formula	case	theory	remark	stable charge with the Fermi level at the VBM of β-Ga2O3 [e]	stable charge with the Fermi level at the CBM of β-Ga2O3 [e]
an O vacancy near the interface of amorphous Al2O3 on β-Ga2O3(-201)	0.7 Å into the amorphous Al2O3 from interface 2	HISS	one site in one model; shallow levels aren't counted; a lower structure may be missing	2	0.00
an O vacancy near the interface of amorphous SiO2 on β-Ga2O3(010)	3.7 Å into the β-Ga2O3 from interface 1, at a site bonded to 3 Ga	HSE06	one site in one model; shallow levels aren't counted	2	0.00